Computed values

crystal & space group & system & theory & r2SCAN rms vibrational amplitude of Sr per Cartesian direction at 298 K [Å] \\
\hline
KSrAs & P6$_3$/mmc, hexagonal & element: Sr & r2SCAN, harmonic & 0.131 \\